Relaxed structures from a DFT study of the reaction GeH3SiH3(g) + H* → GeH3* + SiH4(g) (exchange with a surface group; the molecule's Ge atom gives one of its own H atoms to the leaving group, and takes the surface's) at a surface Si atom on H-covered Si(001)-2×1

They can include metastable forms, forms that only their symmetry keeps from distorting, and reference structures, such as a clean host or a free molecule. Many lattices were held, and may come from another functional. Learned potentials proposed many of the starting structures, and made any amorphous part.

A slab (1 Ge, 54 H and 113 Si atoms), relaxed in r2SCAN+rVV10 with the first 64 atoms held:
168
Lattice="15.3748 0 0 0 15.3748 0 0 0 30" pbc="T T F"
H 1.922 0.789 6
H 5.766 0.789 6
H 9.609 0.789 6
H 13.453 0.789 6
H 1.922 3.055 6
H 5.766 3.055 6
H 9.609 3.055 6
H 13.453 3.055 6
H 1.922 4.633 6
H 5.766 4.633 6
H 9.609 4.633 6
H 13.453 4.633 6
H 1.922 6.899 6
H 5.766 6.899 6
H 9.609 6.899 6
H 13.453 6.899 6
H 1.922 8.476 6
H 5.766 8.476 6
H 9.609 8.476 6
H 13.453 8.476 6
H 1.922 10.742 6
H 5.766 10.742 6
H 9.609 10.742 6
H 13.453 10.742 6
H 1.922 12.32 6
H 5.766 12.32 6
H 9.609 12.32 6
H 13.453 12.32 6
H 1.922 14.586 6
H 5.766 14.586 6
H 9.609 14.586 6
H 13.453 14.586 6
Si 1.922 1.922 6.968
Si 5.766 1.922 6.968
Si 9.609 1.922 6.968
Si 13.453 1.922 6.968
Si 1.922 5.766 6.968
Si 5.766 5.766 6.968
Si 9.609 5.766 6.968
Si 13.453 5.766 6.968
Si 1.922 9.609 6.968
Si 5.766 9.609 6.968
Si 9.609 9.609 6.968
Si 13.453 9.609 6.968
Si 1.922 13.453 6.968
Si 5.766 13.453 6.968
Si 9.609 13.453 6.968
Si 13.453 13.453 6.968
Si 0 1.922 8.327
Si 3.844 1.922 8.327
Si 7.687 1.922 8.327
Si 11.531 1.922 8.327
Si 0 5.766 8.327
Si 3.844 5.766 8.327
Si 7.687 5.766 8.327
Si 11.531 5.766 8.327
Si 0 9.609 8.327
Si 3.844 9.609 8.327
Si 7.687 9.609 8.327
Si 11.531 9.609 8.327
Si 0 13.453 8.327
Si 3.844 13.453 8.327
Si 7.687 13.453 8.327
Si 11.531 13.453 8.327
Si 3.877 0 9.682
Si 7.654 0 9.682
Si 11.564 0 9.681
Si 15.342 0 9.682
Si 3.876 3.843 9.682
Si 7.654 3.843 9.682
Si 11.565 3.843 9.681
Si 15.342 3.844 9.682
Si 3.877 7.688 9.683
Si 7.654 7.688 9.683
Si 11.563 7.688 9.682
Si 15.342 7.687 9.682
Si 3.877 11.531 9.682
Si 7.654 11.531 9.683
Si 11.563 11.531 9.682
Si 15.342 11.531 9.682
Si 1.922 0 10.953
Si 9.61 0.001 10.952
Si 1.922 3.843 10.953
Si 9.61 3.842 10.951
Si 1.922 7.687 10.955
Si 9.609 7.689 10.955
Si 1.922 11.53 10.955
Si 9.609 11.53 10.954
Si 5.765 0 11.122
Si 13.453 0.001 11.12
Si 5.765 3.843 11.121
Si 13.453 3.843 11.121
Si 5.765 7.689 11.125
Si 13.452 7.686 11.121
Si 5.765 11.529 11.124
Si 13.453 11.53 11.121
Si 1.922 1.921 12.267
Si 9.609 1.921 12.267
Si 1.922 5.765 12.268
Si 9.611 5.763 12.264
Si 1.924 9.608 12.271
Si 9.606 9.61 12.272
Si 1.922 13.453 12.267
Si 9.612 13.454 12.264
Si 5.766 1.921 12.523
Si 13.453 1.922 12.522
Si 5.765 5.765 12.521
Si 13.453 5.764 12.522
Si 5.765 9.61 12.53
Si 13.451 9.608 12.522
Si 5.764 13.452 12.522
Si 13.453 13.454 12.519
Si 0.11 1.922 13.76
Si 3.734 1.921 13.76
Si 7.797 1.921 13.761
Si 11.421 1.921 13.76
Si 0.109 5.765 13.76
Si 3.734 5.764 13.76
Si 7.798 5.761 13.753
Si 11.421 5.764 13.76
Si 0.107 9.607 13.759
Si 3.734 9.609 13.769
Si 7.795 9.61 13.771
Si 11.422 9.608 13.762
Si 0.108 13.454 13.757
Si 3.733 13.453 13.761
Si 7.799 13.456 13.754
Si 11.423 13.454 13.758
Si 0.717 -0.001 14.977
Si 3.125 0 14.979
Si 8.406 -0.001 14.978
Si 10.814 -0.001 14.977
Si 0.718 3.843 14.978
Si 3.125 3.843 14.978
Si 8.405 3.844 14.977
Si 10.813 3.843 14.978
Si 0.716 7.686 14.978
Si 3.123 7.684 14.98
Si 8.408 7.68 14.971
Si 10.814 7.685 14.98
Si 0.71 11.532 14.974
Si 3.115 11.533 14.977
Si 8.415 11.539 14.972
Si 10.819 11.532 14.977
H 3.658 -0.001 16.373
H 0.183 3.842 16.372
H 3.659 3.843 16.372
H 7.869 3.845 16.37
H 11.348 3.842 16.371
H 7.866 7.648 16.36
H 0.184 7.687 16.373
H 3.648 7.675 16.376
H 11.347 7.684 16.374
H 5.861 9.643 16.441
H 0.176 11.534 16.368
H 3.629 11.545 16.378
H 11.348 11.535 16.373
H 7.893 11.57 16.37
H 0.183 15.373 16.371
H 7.871 15.368 16.372
H 11.347 15.373 16.371
Si 5.864 9.991 17.886
H 5.733 11.462 18.027
H 9.092 9.716 18.155
H 4.695 9.341 18.531
Ge 7.857 9.273 18.939
H 7.904 7.753 19.065
H 7.947 9.869 20.344

A slab (1 Ge, 54 H and 113 Si atoms), relaxed in r2SCAN+rVV10 with the first 64 atoms held:
168
Lattice="15.3748 0 0 0 15.3748 0 0 0 30" pbc="T T F"
H 1.922 0.789 6
H 5.766 0.789 6
H 9.609 0.789 6
H 13.453 0.789 6
H 1.922 3.055 6
H 5.766 3.055 6
H 9.609 3.055 6
H 13.453 3.055 6
H 1.922 4.633 6
H 5.766 4.633 6
H 9.609 4.633 6
H 13.453 4.633 6
H 1.922 6.899 6
H 5.766 6.899 6
H 9.609 6.899 6
H 13.453 6.899 6
H 1.922 8.476 6
H 5.766 8.476 6
H 9.609 8.476 6
H 13.453 8.476 6
H 1.922 10.742 6
H 5.766 10.742 6
H 9.609 10.742 6
H 13.453 10.742 6
H 1.922 12.32 6
H 5.766 12.32 6
H 9.609 12.32 6
H 13.453 12.32 6
H 1.922 14.586 6
H 5.766 14.586 6
H 9.609 14.586 6
H 13.453 14.586 6
Si 1.922 1.922 6.968
Si 5.766 1.922 6.968
Si 9.609 1.922 6.968
Si 13.453 1.922 6.968
Si 1.922 5.766 6.968
Si 5.766 5.766 6.968
Si 9.609 5.766 6.968
Si 13.453 5.766 6.968
Si 1.922 9.609 6.968
Si 5.766 9.609 6.968
Si 9.609 9.609 6.968
Si 13.453 9.609 6.968
Si 1.922 13.453 6.968
Si 5.766 13.453 6.968
Si 9.609 13.453 6.968
Si 13.453 13.453 6.968
Si 0 1.922 8.327
Si 3.844 1.922 8.327
Si 7.687 1.922 8.327
Si 11.531 1.922 8.327
Si 0 5.766 8.327
Si 3.844 5.766 8.327
Si 7.687 5.766 8.327
Si 11.531 5.766 8.327
Si 0 9.609 8.327
Si 3.844 9.609 8.327
Si 7.687 9.609 8.327
Si 11.531 9.609 8.327
Si 0 13.453 8.327
Si 3.844 13.453 8.327
Si 7.687 13.453 8.327
Si 11.531 13.453 8.327
Si 3.877 0 9.682
Si 7.654 0 9.682
Si 11.564 0.001 9.68
Si 15.343 0 9.681
Si 3.876 3.843 9.682
Si 7.654 3.844 9.682
Si 11.565 3.843 9.681
Si 15.342 3.844 9.682
Si 3.877 7.688 9.683
Si 7.654 7.688 9.683
Si 11.562 7.687 9.682
Si 15.342 7.687 9.682
Si 3.877 11.531 9.683
Si 7.654 11.531 9.683
Si 11.563 11.531 9.682
Si 15.342 11.531 9.683
Si 1.923 0 10.954
Si 9.61 0.003 10.951
Si 1.922 3.844 10.954
Si 9.61 3.843 10.952
Si 1.922 7.686 10.953
Si 9.608 7.689 10.955
Si 1.923 11.53 10.955
Si 9.609 11.53 10.955
Si 5.765 0 11.123
Si 13.453 0.003 11.118
Si 5.765 3.843 11.122
Si 13.453 3.844 11.122
Si 5.765 7.689 11.125
Si 13.452 7.685 11.12
Si 5.765 11.53 11.124
Si 13.452 11.53 11.121
Si 1.922 1.922 12.268
Si 9.609 1.922 12.268
Si 1.922 5.766 12.269
Si 9.611 5.765 12.265
Si 1.922 9.607 12.269
Si 9.607 9.61 12.273
Si 1.923 13.453 12.268
Si 9.613 13.456 12.263
Si 5.766 1.921 12.524
Si 13.452 1.923 12.522
Si 5.764 5.765 12.523
Si 13.451 5.766 12.524
Si 5.766 9.611 12.53
Si 13.45 9.606 12.519
Si 5.765 13.452 12.524
Si 13.453 13.457 12.516
Si 0.109 1.922 13.76
Si 3.733 1.922 13.762
Si 7.798 1.922 13.762
Si 11.421 1.923 13.76
Si 0.109 5.765 13.76
Si 3.734 5.766 13.763
Si 7.798 5.764 13.754
Si 11.42 5.768 13.762
Si 0.105 9.605 13.756
Si 3.732 9.607 13.767
Si 7.796 9.609 13.772
Si 11.423 9.606 13.761
Si 0.106 13.457 13.755
Si 3.734 13.455 13.765
Si 7.8 13.458 13.754
Si 11.425 13.457 13.755
Si 0.715 0 14.978
Si 3.123 0.001 14.981
Si 8.408 0 14.979
Si 10.815 0 14.977
Si 0.717 3.844 14.978
Si 3.125 3.844 14.98
Si 8.404 3.845 14.977
Si 10.812 3.845 14.978
Si 0.715 7.687 14.979
Si 3.123 7.686 14.984
Si 8.402 7.68 14.98
Si 10.81 7.688 14.985
Si 0.701 11.531 14.968
Si 3.104 11.531 14.969
Si 8.428 11.54 14.964
Si 10.829 11.534 14.972
H 3.656 0.001 16.376
H 11.35 -0.001 16.371
H 0.183 3.843 16.372
H 3.658 3.843 16.374
H 7.87 3.846 16.371
H 11.346 3.844 16.372
H 0.18 7.688 16.372
H 3.651 7.684 16.381
H 7.853 7.654 16.367
H 11.346 7.687 16.378
H 0.172 11.531 16.364
H 3.598 11.534 16.379
H 11.354 11.538 16.369
H 7.929 11.578 16.369
H 0.18 15.373 16.371
H 7.873 15.369 16.373
H 5.877 9.845 16.636
H 5.695 12.007 17.71
Si 5.86 10.547 17.936
H 9.044 9.556 18.241
H 7.278 10.719 18.597
H 4.822 10.074 18.872
Ge 7.773 9.024 19.007
H 8.089 9.794 20.343

A slab (1 Ge, 54 H and 113 Si atoms), relaxed in r2SCAN+rVV10 with the first 64 atoms held:
168
Lattice="15.3748 0 0 0 15.3748 0 0 0 30" pbc="T T F"
H 1.922 0.789 6
H 5.766 0.789 6
H 9.609 0.789 6
H 13.453 0.789 6
H 1.922 3.055 6
H 5.766 3.055 6
H 9.609 3.055 6
H 13.453 3.055 6
H 1.922 4.633 6
H 5.766 4.633 6
H 9.609 4.633 6
H 13.453 4.633 6
H 1.922 6.899 6
H 5.766 6.899 6
H 9.609 6.899 6
H 13.453 6.899 6
H 1.922 8.476 6
H 5.766 8.476 6
H 9.609 8.476 6
H 13.453 8.476 6
H 1.922 10.742 6
H 5.766 10.742 6
H 9.609 10.742 6
H 13.453 10.742 6
H 1.922 12.32 6
H 5.766 12.32 6
H 9.609 12.32 6
H 13.453 12.32 6
H 1.922 14.586 6
H 5.766 14.586 6
H 9.609 14.586 6
H 13.453 14.586 6
Si 1.922 1.922 6.968
Si 5.766 1.922 6.968
Si 9.609 1.922 6.968
Si 13.453 1.922 6.968
Si 1.922 5.766 6.968
Si 5.766 5.766 6.968
Si 9.609 5.766 6.968
Si 13.453 5.766 6.968
Si 1.922 9.609 6.968
Si 5.766 9.609 6.968
Si 9.609 9.609 6.968
Si 13.453 9.609 6.968
Si 1.922 13.453 6.968
Si 5.766 13.453 6.968
Si 9.609 13.453 6.968
Si 13.453 13.453 6.968
Si 0 1.922 8.327
Si 3.844 1.922 8.327
Si 7.687 1.922 8.327
Si 11.531 1.922 8.327
Si 0 5.766 8.327
Si 3.844 5.766 8.327
Si 7.687 5.766 8.327
Si 11.531 5.766 8.327
Si 0 9.609 8.327
Si 3.844 9.609 8.327
Si 7.687 9.609 8.327
Si 11.531 9.609 8.327
Si 0 13.453 8.327
Si 3.844 13.453 8.327
Si 7.687 13.453 8.327
Si 11.531 13.453 8.327
Si 3.875 0 9.681
Si 7.654 0.001 9.68
Si 11.565 0 9.68
Si 15.342 0 9.682
Si 3.875 3.843 9.681
Si 7.654 3.843 9.681
Si 11.566 3.843 9.68
Si 15.342 3.844 9.682
Si 3.876 7.688 9.682
Si 7.656 7.688 9.683
Si 11.563 7.689 9.684
Si 15.341 7.688 9.683
Si 3.876 11.53 9.682
Si 7.655 11.53 9.683
Si 11.564 11.53 9.683
Si 15.341 11.53 9.683
Si 9.61 0.002 10.948
Si 9.612 3.841 10.948
Si 1.922 0 10.954
Si 1.922 3.844 10.954
Si 1.921 7.688 10.954
Si 9.61 7.691 10.958
Si 1.921 11.531 10.954
Si 9.609 11.527 10.956
Si 5.764 0.001 11.119
Si 13.454 0 11.121
Si 5.763 3.841 11.118
Si 13.454 3.844 11.122
Si 5.766 7.689 11.122
Si 13.451 7.689 11.126
Si 5.766 11.53 11.122
Si 13.452 11.529 11.125
Si 1.922 1.922 12.268
Si 9.609 1.922 12.265
Si 1.922 5.766 12.269
Si 9.613 5.762 12.259
Si 1.92 9.609 12.269
Si 9.609 9.61 12.283
Si 1.922 13.453 12.268
Si 9.611 13.456 12.258
Si 5.765 1.921 12.521
Si 13.452 1.922 12.523
Si 5.763 5.762 12.515
Si 13.453 5.765 12.523
Si 5.768 9.61 12.526
Si 13.447 9.609 12.533
Si 5.764 13.454 12.518
Si 13.453 13.454 12.521
Si 7.796 5.758 13.74
Si 7.798 13.456 13.747
Si 0.109 1.922 13.761
Si 3.734 1.922 13.76
Si 7.797 1.921 13.758
Si 11.42 1.922 13.759
Si 0.11 5.765 13.761
Si 3.736 5.765 13.76
Si 11.421 5.763 13.758
Si 0.109 9.609 13.764
Si 3.734 9.609 13.76
Si 7.794 9.609 13.778
Si 11.418 9.613 13.786
Si 0.109 13.453 13.761
Si 3.736 13.453 13.759
Si 11.419 13.453 13.753
Si 0.719 0 14.978
Si 3.127 0 14.978
Si 0.719 3.843 14.978
Si 3.127 3.843 14.978
Si 8.403 3.845 14.971
Si 10.81 3.843 14.976
Si 0.72 7.687 14.98
Si 3.129 7.688 14.978
Si 8.394 7.667 14.971
Si 10.801 7.676 14.984
Si 0.719 11.532 14.98
Si 3.127 11.531 14.977
Si 8.406 11.545 14.978
Si 10.814 11.547 14.994
Si 8.405 15.373 14.971
Si 10.812 15.373 14.973
H 0.186 0 16.373
H 0.186 3.843 16.373
H 3.661 3.844 16.372
H 11.342 3.845 16.37
H 7.865 3.851 16.364
H 7.834 7.612 16.352
H 11.338 7.643 16.382
H 0.188 7.686 16.375
H 3.666 7.692 16.372
H 0.187 11.532 16.375
H 3.663 11.531 16.372
H 7.841 11.597 16.36
H 11.361 11.584 16.38
H 3.662 15.372 16.372
H 7.869 15.37 16.364
H 11.345 15.371 16.368
H 9.606 9.649 16.964
H 6.577 9.34 17.783
Ge 9.583 9.023 18.42
H 8.555 10.555 18.735
Si 7.072 10.157 18.906
H 6.475 11.514 18.859
H 10.607 10.092 18.981
H 6.847 9.542 20.227

A slab (1 Ge, 54 H and 113 Si atoms), relaxed in r2SCAN+rVV10 with the first 64 atoms held:
168
Lattice="15.3748 0 0 0 15.3748 0 0 0 30" pbc="T T F"
H 1.922 0.789 6
H 5.766 0.789 6
H 9.609 0.789 6
H 13.453 0.789 6
H 1.922 3.055 6
H 5.766 3.055 6
H 9.609 3.055 6
H 13.453 3.055 6
H 1.922 4.633 6
H 5.766 4.633 6
H 9.609 4.633 6
H 13.453 4.633 6
H 1.922 6.899 6
H 5.766 6.899 6
H 9.609 6.899 6
H 13.453 6.899 6
H 1.922 8.476 6
H 5.766 8.476 6
H 9.609 8.476 6
H 13.453 8.476 6
H 1.922 10.742 6
H 5.766 10.742 6
H 9.609 10.742 6
H 13.453 10.742 6
H 1.922 12.32 6
H 5.766 12.32 6
H 9.609 12.32 6
H 13.453 12.32 6
H 1.922 14.586 6
H 5.766 14.586 6
H 9.609 14.586 6
H 13.453 14.586 6
Si 1.922 1.922 6.968
Si 5.766 1.922 6.968
Si 9.609 1.922 6.968
Si 13.453 1.922 6.968
Si 1.922 5.766 6.968
Si 5.766 5.766 6.968
Si 9.609 5.766 6.968
Si 13.453 5.766 6.968
Si 1.922 9.609 6.968
Si 5.766 9.609 6.968
Si 9.609 9.609 6.968
Si 13.453 9.609 6.968
Si 1.922 13.453 6.968
Si 5.766 13.453 6.968
Si 9.609 13.453 6.968
Si 13.453 13.453 6.968
Si 0 1.922 8.327
Si 3.844 1.922 8.327
Si 7.687 1.922 8.327
Si 11.531 1.922 8.327
Si 0 5.766 8.327
Si 3.844 5.766 8.327
Si 7.687 5.766 8.327
Si 11.531 5.766 8.327
Si 0 9.609 8.327
Si 3.844 9.609 8.327
Si 7.687 9.609 8.327
Si 11.531 9.609 8.327
Si 0 13.453 8.327
Si 3.844 13.453 8.327
Si 7.687 13.453 8.327
Si 11.531 13.453 8.327
Si 3.876 0 9.682
Si 7.652 0.001 9.68
Si 11.564 0 9.682
Si 15.343 0 9.681
Si 3.875 3.843 9.681
Si 7.653 3.843 9.681
Si 11.564 3.844 9.681
Si 15.343 3.843 9.681
Si 3.877 7.688 9.683
Si 7.655 7.689 9.683
Si 11.564 7.688 9.682
Si 15.343 7.688 9.682
Si 3.877 11.531 9.683
Si 7.655 11.53 9.683
Si 11.564 11.53 9.683
Si 15.342 11.53 9.683
Si 9.606 0.002 10.95
Si 1.922 -0.001 10.954
Si 1.921 3.843 10.954
Si 9.608 3.842 10.951
Si 1.922 7.688 10.955
Si 9.61 7.692 10.955
Si 1.922 11.53 10.955
Si 9.609 11.531 10.955
Si 5.765 -0.001 11.123
Si 13.454 0.001 11.12
Si 5.763 3.841 11.12
Si 13.455 3.842 11.119
Si 5.766 7.688 11.124
Si 13.454 7.689 11.121
Si 5.766 11.53 11.124
Si 13.453 11.53 11.123
Si 1.921 1.921 12.267
Si 9.608 1.922 12.267
Si 1.919 5.765 12.268
Si 9.601 5.767 12.262
Si 1.922 9.609 12.271
Si 9.617 9.61 12.278
Si 1.921 13.452 12.268
Si 9.604 13.456 12.261
Si 5.765 1.92 12.523
Si 13.453 1.922 12.522
Si 5.759 5.762 12.518
Si 13.459 5.765 12.516
Si 5.768 9.609 12.529
Si 13.459 9.608 12.527
Si 5.766 13.452 12.525
Si 13.454 13.455 12.519
Si 11.423 5.759 13.742
Si 11.419 13.459 13.744
Si 0.109 1.921 13.76
Si 3.733 1.921 13.76
Si 7.797 1.919 13.761
Si 11.421 1.924 13.759
Si 0.109 5.766 13.763
Si 3.731 5.765 13.76
Si 7.787 5.758 13.755
Si 0.112 9.608 13.767
Si 3.734 9.609 13.764
Si 7.802 9.612 13.77
Si 11.435 9.626 13.776
Si 0.108 13.452 13.761
Si 3.733 13.452 13.761
Si 7.799 13.45 13.762
Si 10.787 7.689 14.939
Si 0.717 -0.001 14.978
Si 3.125 -0.001 14.978
Si 10.817 0 14.974
Si 0.717 3.842 14.978
Si 3.125 3.843 14.978
Si 8.405 3.842 14.977
Si 10.812 3.847 14.974
Si 0.717 7.686 14.984
Si 3.125 7.686 14.979
Si 8.39 7.674 14.977
Si 0.716 11.531 14.982
Si 3.124 11.531 14.98
Si 8.415 11.535 14.989
Si 10.822 11.551 14.984
Si 8.41 15.373 14.978
H 0.185 0.001 16.372
H 3.659 0 16.372
H 7.877 -0.001 16.372
H 0.183 3.842 16.372
H 3.659 3.844 16.371
H 7.873 3.846 16.371
H 11.351 3.858 16.366
H 11.319 7.216 16.388
H 0.184 7.684 16.378
H 3.661 7.683 16.373
H 7.893 7.664 16.384
H 0.184 11.532 16.376
H 3.659 11.534 16.373
H 7.879 11.538 16.381
H 11.375 11.601 16.367
H 11.356 15.366 16.366
H 12.658 9.136 16.796
H 10.371 9.266 17.008
Ge 11.541 8.406 17.651
H 11.911 10.639 18.984
H 9.581 11.296 18.952
H 11.32 12.981 19.069
Si 10.918 11.621 19.494
H 10.895 11.546 20.973

A slab (1 Ge, 54 H and 113 Si atoms), relaxed in r2SCAN+rVV10 with the first 64 atoms held:
168
Lattice="15.3748 0 0 0 15.3748 0 0 0 30" pbc="T T F"
H 1.922 0.789 6
H 5.766 0.789 6
H 9.609 0.789 6
H 13.453 0.789 6
H 1.922 3.055 6
H 5.766 3.055 6
H 9.609 3.055 6
H 13.453 3.055 6
H 1.922 4.633 6
H 5.766 4.633 6
H 9.609 4.633 6
H 13.453 4.633 6
H 1.922 6.899 6
H 5.766 6.899 6
H 9.609 6.899 6
H 13.453 6.899 6
H 1.922 8.476 6
H 5.766 8.476 6
H 9.609 8.476 6
H 13.453 8.476 6
H 1.922 10.742 6
H 5.766 10.742 6
H 9.609 10.742 6
H 13.453 10.742 6
H 1.922 12.32 6
H 5.766 12.32 6
H 9.609 12.32 6
H 13.453 12.32 6
H 1.922 14.586 6
H 5.766 14.586 6
H 9.609 14.586 6
H 13.453 14.586 6
Si 1.922 1.922 6.968
Si 5.766 1.922 6.968
Si 9.609 1.922 6.968
Si 13.453 1.922 6.968
Si 1.922 5.766 6.968
Si 5.766 5.766 6.968
Si 9.609 5.766 6.968
Si 13.453 5.766 6.968
Si 1.922 9.609 6.968
Si 5.766 9.609 6.968
Si 9.609 9.609 6.968
Si 13.453 9.609 6.968
Si 1.922 13.453 6.968
Si 5.766 13.453 6.968
Si 9.609 13.453 6.968
Si 13.453 13.453 6.968
Si 0 1.922 8.327
Si 3.844 1.922 8.327
Si 7.687 1.922 8.327
Si 11.531 1.922 8.327
Si 0 5.766 8.327
Si 3.844 5.766 8.327
Si 7.687 5.766 8.327
Si 11.531 5.766 8.327
Si 0 9.609 8.327
Si 3.844 9.609 8.327
Si 7.687 9.609 8.327
Si 11.531 9.609 8.327
Si 0 13.453 8.327
Si 3.844 13.453 8.327
Si 7.687 13.453 8.327
Si 11.531 13.453 8.327
Si 3.878 0 9.682
Si 7.655 0 9.682
Si 11.563 0 9.682
Si 15.342 0 9.681
Si 3.878 3.843 9.681
Si 7.657 3.844 9.682
Si 11.564 3.843 9.681
Si 15.34 3.842 9.679
Si 3.877 7.688 9.684
Si 7.656 7.688 9.684
Si 11.562 7.688 9.684
Si 15.34 7.688 9.681
Si 3.877 11.531 9.683
Si 7.656 11.531 9.683
Si 11.565 11.532 9.681
Si 15.341 11.532 9.68
Si 1.92 3.837 10.947
Si 1.923 0.001 10.951
Si 9.609 0 10.955
Si 9.611 3.845 10.955
Si 1.919 7.689 10.953
Si 9.609 7.687 10.959
Si 1.92 11.533 10.951
Si 9.612 11.529 10.954
Si 5.767 0 11.123
Si 13.453 0.001 11.121
Si 5.768 3.845 11.121
Si 13.453 3.843 11.12
Si 5.766 7.688 11.125
Si 13.453 7.688 11.124
Si 5.767 11.528 11.123
Si 13.454 11.531 11.122
Si 1.922 1.921 12.268
Si 9.609 1.923 12.269
Si 1.911 5.759 12.255
Si 9.613 5.764 12.273
Si 1.91 9.613 12.267
Si 9.613 9.611 12.273
Si 1.922 13.455 12.263
Si 9.61 13.451 12.269
Si 5.767 1.924 12.524
Si 13.453 1.922 12.522
Si 5.772 5.765 12.523
Si 13.452 5.763 12.521
Si 5.769 9.608 12.529
Si 13.456 9.611 12.525
Si 5.768 13.451 12.523
Si 13.453 13.454 12.52
Si 3.731 5.746 13.732
Si 3.73 9.627 13.749
Si 0.11 1.921 13.761
Si 3.735 1.922 13.76
Si 7.798 1.924 13.764
Si 11.422 1.923 13.76
Si 0.108 5.759 13.756
Si 7.799 5.762 13.765
Si 11.427 5.767 13.764
Si 0.107 9.611 13.772
Si 7.799 9.614 13.765
Si 11.427 9.609 13.762
Si 0.11 13.456 13.754
Si 3.734 13.453 13.755
Si 7.799 13.45 13.764
Si 11.423 13.453 13.76
Si 3.146 7.678 14.915
Si 0.719 -0.001 14.977
Si 8.407 0 14.979
Si 10.815 0.001 14.978
Si 0.717 3.843 14.978
Si 3.123 3.843 14.978
Si 8.409 3.844 14.986
Si 10.818 3.844 14.98
Si 0.71 7.678 14.978
Si 8.399 7.687 14.967
Si 10.827 7.689 14.984
Si 0.713 11.541 14.981
Si 3.121 11.539 14.983
Si 8.412 11.531 14.987
Si 10.82 11.531 14.981
Si 3.127 15.373 14.976
Ge 5.647 7.691 16.077
H 7.874 0 16.373
H 11.349 0.001 16.372
H 0.184 3.848 16.372
H 7.875 3.845 16.38
H 11.355 3.837 16.373
H 3.664 3.857 16.369
H 0.168 7.654 16.368
H 3.598 7.665 16.388
H 7.944 7.692 16.416
H 11.36 7.692 16.379
H 3.669 11.546 16.37
H 7.881 11.53 16.382
H 11.36 11.535 16.373
H 0.169 11.561 16.37
H 0.186 15.371 16.371
H 3.661 15.369 16.37
H 5.609 8.919 17.062
H 5.624 6.566 17.176
H 2.002 9.622 17.304
Si 1.518 9.14 18.62
H 1.786 7.688 18.735
H 0.062 9.391 18.724
H 2.23 9.871 19.694
